Calculated properties

When ScIn₂Al₃N₆ in Cm is calculated with RS-DDH, the theoretical largest gap near E_F is 3.016 eV and the theoretical ε(lowest unoccupied) − ε(highest occupied) is 3.016 eV.

We ran HISS on Cd₄ZnS₄Te in Imm2 and found that its theoretical largest gap near E_F is 1.606 eV and its theoretical ε(lowest unoccupied) − ε(highest occupied) is 1.606 eV.